Calculated properties

Crystal & Symmetry & System & Theory & Remark & Static relative permittivity & experiment \\
\hline
Sr2Bi2O2Te3 & C2/m & - & PBEsol & doubtful & 39.0 & - \\
PbSi$_5$C$_6$ & C222 & - & PBEsol & - & 12.2 & - \\
Rb2CdF2I2 & I4/mmm & -1.5% biaxial strain in the (001) plane & PBEsol & - & 7.4 & - \\
ordered In$_{0.5}$Ga$_{0.5}$S$_{0.5}$Te$_{0.5}$ & Pm & (001) in-plane biaxial strain of -2% & PBEsol & doubtful & 24.1 & - \\
RbZnInBr$_6$ & P312 & - & r²SCAN & - & 7.7 & - \\
SiO$_2$ (silicon(IV) oxide) & C222$_1$ & - & PBEsol & - & 4.0 & SiO2 (amorphous, fused quartz): static permittivity 3.9 (at 1 MHz) \\
YLuO4 & C2/m & - & PBEsol & - & 11.4 & - \\
Ba$_2$CN$_2$BrI & Cm & at a pressure of 6 GPa & r²SCAN & - & 7.3 & - \\
InGa$_3$Al$_2$N$_6$ & Pmm2 & - & PBEsol & - & 10.4 & - \\
BeZnGe$_2$N$_4$ & I$\bar{4}$ & at a pressure of 4.5 GPa & r²SCAN & - & 9.4 & - \\
Na$_2$TaBiO$_6$ & R3 & at a pressure of 8 GPa & PBEsol & doubtful: two programs disagree under PBEsol & 69.9 & - \\
Cs$_4$AuCuAs$_2$ & C2/m & at a pressure of 6 GPa & r²SCAN & doubtful & 11.3 & - \\
Ca2MgSbAs & Cmc21 & - & PBEsol & doubtful & 20.2 & - \\
YNbS$_4$ & I4$_1$/a & - & r²SCAN & doubtful & 22.0 & - \\
Ga4Al2P3As3 & P-4m2 & +4.5% uniaxial strain along [100], other dimensions held & r²SCAN & - & 12.2 & - \\
Zn$_3$Ga$_2$Se$_6$ & R3 & uniaxial strain ∥ [0001]: +1% & r²SCAN & - & 9.8 & - \\